pyrochlore-type In$_{2}$Si$_{2}$O$_{7}$ by HSE06 -> calculated least direct gap 4.22 eV
PtSbSe [P2$_{1}$3] by r2SCAN+rVV10 -> density 10.21 g/cm³, energy above competing phases 14 meV/atom, cohesive energy 4.35 eV/atom, states at Fermi level 0.42 per eV per atom